{"compound": "amorphous HfO2 with a surface fluorine density of 6.7 nm⁻²", "system": "surface Hf atom (bonded to 5 F and O; 1.8 Å below the surface's top heavy atom)", "method": "r2SCAN ΔSCF on r2SCAN+rVV10 geometries", "remark": "its lab check passed, but had no case like this; one small patch, and a learned potential made the glass; the surface is metastable, as it has a lower form; its calibration, in a metal, may not carry over; less sure for a transition metal in a compound", "vacuum-referenced Hf 4f7/2 core-level binding energy calibrated against one experimental peak [eV]": 23.44}
{"compound": "amorphous SiO2 surface with OH at an areal density of 4.1 nm⁻²", "system": "Hf atom (in C2H6HfO2; bonded to 2 O, and to 3 O of the surface) of the adsorbed product of the step O-H* + O-Hf(OMe)3* → (O)2Hf(OMe)2* + MeOH (earlier: Hf(OMe)4 monomer binds at O-H and loses OMe as MeOH), surface coverage 0.69 nm⁻²", "method": "r2SCAN ΔSCF on r2SCAN+rVV10 geometries", "remark": "its lab check passed, but had no case like this; one small patch, and a learned potential made the glass; the surface is metastable, as it has a lower form; its calibration, in a metal, may not carry over; the product may have lower forms; less sure for a transition metal in a compound", "Hf 4f7/2 core-level binding energy (CLBE, from the surface's pre-adsorption vacuum level, aligned to one measured peak) [eV]": 22.49}